| Formula | Functional | Remark | Result |
|---|---|---|---|
| Hf0.7Ga0.3O1.85/GaN stack | r²SCAN with hybrid band edges | a learned potential made the glass; this method failed a lab check: barrier for electrons | conduction-band offset ΔEc (barrier for electrons) 1.718 eV |
| crystalline Zr3YN4 gate on Al2O3, with 7 interfacial O atoms per nm² | r2SCAN | a learned potential made the glass; this method failed its lab check | EWF 5.057 eV |